Simulation summary

- ZnGaInO₄ in P2/m, Vac_Zn-Vac_Zn associate, Ga and Zn ordered in rows, charge -1, spin 1/2, about C1 symmetry, nucleus: O with 1 O at 1.31 Å and 1 In at 2.27 Å, part of the defect and with the most spin: hybrid DFT (HSE06) p-orbital spin population in the atom's PAW sphere 0.416 electrons
- methylated amorphous SiO2 (a model of SiOCH), with 2.8 Si-CH3 and 1.4 OH per nm², reaction O-H* + SiPh(OMe)3 → O-SiPh(OMe)2* + MeOH (SiPh(OMe)3 = trimethoxy(phenyl)silane), 1.45 nm² cell: optB88-vdW//r²SCAN+rVV10 (remark: not checked against measurements; one patch of a glass that a learned potential made; the slab may have a lower form) energy change of reaction from isolated reactants to adsorbed products -1.26 eV, ΔE_rxn (separated reactants → separated products) -0.71 eV, net reaction energy with reactants and products at infinite separation and the surface annealed -0.93 eV, by-product desorption energy 0.55 eV